Simulation summary

crystal & symmetry & theory & B$_0$ [GPa] \\
\hline
B$_2$Te$_5$ & I4/m & PBEsol & 28 \\